PBEsol+DMFT gives Hf1 Ni1 Si3 Zr1 (Amm2, orthorhombic) (constrained to the HfTiNiSi3 lattice) a largest paramagnetic-state d-shell local moment at long times of 0.064 Bohr magnetons, a largest unscreened (instantaneous) d-shell local moment of 1.025 Bohr magnetons and a mass enhancement factor of 1.095.
GGA-PBEsol predicts that Cl1 F2 Li1 (P6_3/mmc, hexagonal) has a lowest zone-centre optic mode frequency (negative when imaginary) of -46.86 cm^-1, an average high-frequency dielectric constant of 2.690 and an orientationally averaged refractive index in the long-wavelength limit of 1.640.
HSE gives Al4 As4 Hg1 Se1 (R3m, rhombohedral) (remark: without LO-TO splitting) a highest optical phonon frequency at Γ of 396 cm^-1.
r²SCAN predicts that As1 Bi2 Sc4 Te1 (Cmmm, orthorhombic) has a volume of 25.1 Å³ per atom.
DFT-LDA predicts that I4 Li1 Sc1 (P2/m, monoclinic) has a volume of 31.6 Å³ per atom.
HSE06+D3(BJ) gives S7 Se3 Sn3 Ti2 (P3m1, trigonal) (ε = +1.5% along [11-20], all other strain components zero) a calculated smallest valence-to-conduction band gap at the same k-point of 0.881 eV, a strain energy of 2.477 meV per atom and a uniaxial stress (tension positive) of 2.364 GPa.
DFT-LDA gives copper gallium selenide (P-4m2, tetragonal) a heat of formation of -0.38 eV per atom. Experiment gives CuGaSe2 (I-42d) a formation enthalpy of -316.6 kJ/mol.
GGA-PBEsol gives Ca2 Pt3 Si1 (R-3m, rhombohedral) a heat of formation of -1.01 eV per atom.